Computed values

With PBEsol, we obtain for Ta4Nb4Pb (Imm2) (remark: doubtful: the cells may differ in a second way, such as a distortion that only some of them made, so their differences needn't come from the stated change) a DOS within ~0.4 eV of E_F of 0.947 states/eV per atom and an E_mix (ref. Nb8Pb and Ta8Pb, both I4/mmm) of -4.265 meV/atom. Calculations on Bi2SbAu3F18 (Immm) with SCAN+rVV10 yield a DOS within ~0.4 eV of E_F of 0.199 states/eV per atom. Calculations on Te-site P (site 2 of 3) in Ba2GaTe4 (P21/m) (1/16 substitution) with OFR2 (remark: doubtful: the k-mesh, or the interpolation on it, may be too coarse) yield a DOS within ~0.4 eV of E_F of 0.399 states/eV per atom. Calculations on a neutral Zn vacancy (8-fold site) in Sr3Zn8Ga3 (P-1) (28 atoms per supercell) with vdW-DF-cx yield a DOS within ~0.4 eV of E_F of 0.437 states/eV per atom. Calculations on a neutral Hf vacancy in Sc3Hf3MnBi2 (P-62m) (27-atom cell) with PBEsol yield a DOS within ~0.4 eV of E_F of 0.914 states/eV per atom, a total spin moment m_s of the cell of 0.000 μB, a maximum local spin moment of 0.000 μB and a spin polarization ratio near the Fermi energy of 0.36 %. With r2SCAN, we obtain for Nb-site Bi in D022 NbAl3 (1/9 substitution) a DOS within ~0.4 eV of E_F of 0.287 states/eV per atom. With optB88-vdW, we obtain for a neutral B vacancy (4-fold site) in IrB3 (P63/mmc) (32-atom cell) a DOS within ~0.4 eV of E_F of 0.442 states/eV per atom. Calculations on Mg2Pt5AsP (P4mm) with PBEsol yield a DOS within ~0.4 eV of E_F of 0.300 states/eV per atom and a highest Gamma-point phonon wavenumber of the calculated cell of 428.9 cm-1. With r2SCAN, we obtain for RuIrPd (P3m1) a DOS within ~0.4 eV of E_F of 1.018 states/eV per atom. With HSE06, we obtain for a neutral Ge antisite on the Te site (site 1 of 5) in Ge3Sb2SeTe5 (Cm) (33 atoms per supercell) a DOS within ~0.4 eV of E_F of 0.298 states/eV per atom. Calculations on a neutral Al interstitial in Sr2Pd3AlSi4 (P-4m2) (30 atoms per supercell) with r²SCAN+SOC yield a DOS within ~0.4 eV of E_F of 0.316 states/eV per atom. With r2SCAN, we obtain for a neutral Rh vacancy in Rh4Ni (I4/m) (30-atom cell) a DOS within ~0.4 eV of E_F of 1.494 states/eV per atom. Calculations on a neutral O vacancy (site 2 of 4) in ZnV2O4 (R3m) (28-atom cell) with PBEsol yield a DOS within ~0.4 eV of E_F of 0.587 states/eV per atom, a spin polarization ratio near the Fermi energy of 79.19 %, a total spin moment m_s of the cell of 16 μB and a maximum local spin moment of 1.596 μB. Calculations on Ge-site Fe in A15 Nb3Ge (1/8 substitution) with PBEsol yield a DOS within ~0.4 eV of E_F of 1.007 states/eV per atom. Calculations on S substituting for O (site 2 of 2) in CrO2 (Pnma) (6.25% S) with rMGGAC yield a DOS within ~0.4 eV of E_F of 0.333 states/eV per atom, a spin polarization ratio near the Fermi energy of 99.74 %, a total spin moment m_s of the cell of 16.01 μB and a maximum local spin moment of 2.406 μB. Calculations on a neutral Pd vacancy in TaPdZn2 (P4/mmm) (32 atoms per supercell) with r²SCAN+SOC yield a DOS within ~0.4 eV of E_F of 0.437 states/eV per atom.